Computed values

* Nb2Cr3Co (space group No. 166): MACE-MPA-0 (machine-learned potential) elastic constant C44 71.14 GPa, Poisson's ratio (Hill average) 0.332, longitudinal speed of sound in a polycrystal 5.964 km/s, transverse speed of sound in a polycrystal 2.990 km/s, elastic Debye temperature 417.5 K
* CaMg2Se3 (space group No. 164): PET-OMat-S+D3(BJ) (machine-learned potential) elastic constant C44 47.72 GPa, highest zone-centre vibration of the computed cell 315.6 cm⁻¹, Poisson's ratio (Hill average) 0.217, longitudinal speed of sound in a polycrystal 5.347 km/s, transverse speed of sound in a polycrystal 3.215 km/s, elastic Debye temperature 379.8 K
* 2H-SiC (space group P63mc): GFN1-xTB (tight binding) elastic constant C44 107.4 GPa, Poisson's ratio (Hill average) 0.231, Vickers hardness (empirical estimate) 20.07 GPa, longitudinal speed of sound in a polycrystal 11.37 km/s, transverse speed of sound in a polycrystal 6.721 km/s, elastic Debye temperature 987.4 K [experiment: SiC (3C, F-43m): Debye temperature = 1200 K (quoted as acoustic-phonon Debye temperature, approximate); SiC (alpha, P63mc): Knoop hardness = 2480 kgf/mm² (abrasive grade, about 98% SiC); SiC (phase not stated): Poisson's ratio = 0.17 (single crystal), longitudinal speed of sound = 11400 m/s (ceramic, sintered, high density plate, ultrasound), transverse speed of sound = 7.27 km/s]
* Ru2CuAl2 (space group I4mm): PET-OMat-S (machine-learned potential) elastic constant C44 108.9 GPa, Poisson's ratio (Hill average) 0.309, longitudinal speed of sound in a polycrystal 5.927 km/s, transverse speed of sound in a polycrystal 3.117 km/s, elastic Debye temperature 437.4 K
* TiNbCoNiCu2 (space group No. 164), (2,2) superlattice: MACE-MPA-0 (machine-learned potential) elastic constant C44 30.78 GPa, Poisson's ratio (Hill average) 0.370, longitudinal speed of sound in a polycrystal 5.284 km/s, transverse speed of sound in a polycrystal 2.403 km/s, elastic Debye temperature 340.8 K
* Fe2CoGa4 (space group No. 139): PET-OMat-S (machine-learned potential) elastic constant C44 102.1 GPa, highest zone-centre vibration of the computed cell 315.7 cm⁻¹, Poisson's ratio (Hill average) 0.257, longitudinal speed of sound in a polycrystal 5.689 km/s, transverse speed of sound in a polycrystal 3.252 km/s, elastic Debye temperature 453.1 K
* SrLiP (space group P-6m2): HSE06 elastic constant C44 20.99 GPa, Poisson's ratio (Hill average) 0.214, longitudinal speed of sound in a polycrystal 5.336 km/s, transverse speed of sound in a polycrystal 3.219 km/s, elastic Debye temperature 376.2 K
* ZrGeO4 (space group I41/amd): MACE-MPA-0 (machine-learned potential) elastic constant C44 79.39 GPa, Poisson's ratio (Hill average) 0.321, longitudinal speed of sound in a polycrystal 7.503 km/s, transverse speed of sound in a polycrystal 3.854 km/s, elastic Debye temperature 558.0 K
* GdTi2Ir2 (space group I4/mmm): MACE-MPA-0 (machine-learned potential) elastic constant C44 30.35 GPa, highest zone-centre vibration of the computed cell 285.4 cm⁻¹, Poisson's ratio (Hill average) 0.380, longitudinal speed of sound in a polycrystal 4.114 km/s, transverse speed of sound in a polycrystal 1.812 km/s, elastic Debye temperature 225.6 K
* Ni2MnFe (space group No. 123), (1,1) superlattice: MEAM (force field) (remark: not the ground state) elastic constant C44 79.38 GPa, Poisson's ratio (Hill average) 0.326, longitudinal speed of sound in a polycrystal 5.615 km/s, transverse speed of sound in a polycrystal 2.851 km/s, elastic Debye temperature 420.3 K
* Nb2Ta2Co6AgIr (space group R3m), 1 + 1 superlattice: MACE-MPA-0 (machine-learned potential) elastic constant C44 71.02 GPa, Poisson's ratio (Hill average) 0.341, longitudinal speed of sound in a polycrystal 5.201 km/s, transverse speed of sound in a polycrystal 2.557 km/s, elastic Debye temperature 357.1 K
* KNaTe (space group No. 129): PET-MAD-S 1.6 (machine-learned potential) elastic constant C44 10.05 GPa, highest zone-centre vibration of the computed cell 193.9 cm⁻¹, Poisson's ratio (Hill average) 0.256, longitudinal speed of sound in a polycrystal 3.263 km/s, transverse speed of sound in a polycrystal 1.869 km/s, elastic Debye temperature 189.8 K
* LaNbVSi2C (space group No. 123), (1,1) superlattice: MACE-MPA-0 (machine-learned potential) elastic constant C44 73.54 GPa, Poisson's ratio (Hill average) 0.267, longitudinal speed of sound in a polycrystal 6.513 km/s, transverse speed of sound in a polycrystal 3.673 km/s, elastic Debye temperature 475.7 K
* MgYCuAs2 (space group No. 156): PBEsol elastic constant C44 38.36 GPa, highest zone-centre vibration of the computed cell 319.5 cm⁻¹, Poisson's ratio (Hill average) 0.264, longitudinal speed of sound in a polycrystal 4.966 km/s, transverse speed of sound in a polycrystal 2.814 km/s, elastic Debye temperature 342.7 K
* CuIn2AsS2 (space group No. 119): PET-OMat-S (machine-learned potential) elastic constant C44 32.60 GPa, highest zone-centre vibration of the computed cell 289.9 cm⁻¹, Poisson's ratio (Hill average) 0.314, longitudinal speed of sound in a polycrystal 4.268 km/s, transverse speed of sound in a polycrystal 2.223 km/s, elastic Debye temperature 255.9 K
* SnGeSTe (space group No. 160): MACE-MPA-0 (machine-learned potential) elastic constant C44 15.85 GPa, highest zone-centre vibration of the computed cell 199.4 cm⁻¹, Poisson's ratio (Hill average) 0.317, longitudinal speed of sound in a polycrystal 3.194 km/s, transverse speed of sound in a polycrystal 1.655 km/s, elastic Debye temperature 182.9 K
* Nb2Co3Ru (space group No. 166): PET-OMat-S (machine-learned potential) elastic constant C44 96.21 GPa, highest zone-centre vibration of the computed cell 340.2 cm⁻¹, Poisson's ratio (Hill average) 0.309, longitudinal speed of sound in a polycrystal 6.088 km/s, transverse speed of sound in a polycrystal 3.203 km/s, elastic Debye temperature 448.5 K
* AgInSTe (space group No. 160): MACE-MPA-0 (machine-learned potential) elastic constant C44 9.62 GPa, highest zone-centre vibration of the computed cell 187.7 cm⁻¹, Poisson's ratio (Hill average) 0.415, longitudinal speed of sound in a polycrystal 3.183 km/s, transverse speed of sound in a polycrystal 1.212 km/s, elastic Debye temperature 131.2 K
* NaCuMnTeSe (space group No. 156), (1,1) superlattice: PBEsol elastic constant C44 15.38 GPa, highest zone-centre vibration of the computed cell 225.1 cm⁻¹, largest spin moment on one atom 4.108 μB, Poisson's ratio (Hill average) 0.306, longitudinal speed of sound in a polycrystal 3.415 km/s, transverse speed of sound in a polycrystal 1.805 km/s
* Fr2ZnCdAs2 (space group P-6m2), 1 + 1 superlattice: PBEsol elastic constant C44 11.48 GPa, Poisson's ratio (Hill average) 0.266, longitudinal speed of sound in a polycrystal 2.820 km/s, transverse speed of sound in a polycrystal 1.592 km/s, elastic Debye temperature 164.4 K
* HfVTe4 (space group P-3m1), 1 + 1 superlattice: r2SCAN+D3(BJ) elastic constant C44 20.56 GPa, largest spin moment on one atom 1.747 μB
* W2Pd4CdAu (space group R-3m), 1 + 1 superlattice: PET-OMAD-S (machine-learned potential) elastic constant C44 54.87 GPa, Poisson's ratio (Hill average) 0.382, longitudinal speed of sound in a polycrystal 4.175 km/s, transverse speed of sound in a polycrystal 1.822 km/s, elastic Debye temperature 245.4 K